Simulation summary

BaInNb₂O₆ (Fm3̄m); r2SCAN; density 6.57 g cm⁻³; decomposition energy ΔEd (compound minus competing phases) 137 meV atom⁻¹; cohesive energy (E_coh) 6.11 eV per atom; DOS at EF 0.19 per eV per atom
HfBeC (P63/mmc); r2SCAN; electrical resistivity of a square nanowire 8 nm wide at 300 K (r2SCAN) 27.8 μΩ-cm
TaSe₃ (P2₁/m); optB86b-vdW; formation energy -0.65 eV per atom
Be₂PH (Pmc2₁); r2SCAN+rVV10; modulus of rigidity (G) 59 GPa; Young's modulus of elasticity 142 GPa
CuMoO₄-III (P1̄); the spin-polarised Bethe-Salpeter equation (on G0W0's levels from HSE06); lowest ligand-field (d→d) transition energy in the Bethe-Salpeter approach 1.33 eV
LiHfPdIn (F4̄3m); r2SCAN; volume 16.9 A^3/atom
Ti₄CO₃ (Pm3̄m); r2SCAN; density 5.33 g cm⁻³; decomposition energy ΔEd (compound minus competing phases) 176 meV atom⁻¹; cohesive energy (E_coh) 6.56 eV per atom; DOS at EF 0.59 per eV per atom
ZrSi₂O₆ (C2/c); r2SCAN; bulk modulus B0 100 GPa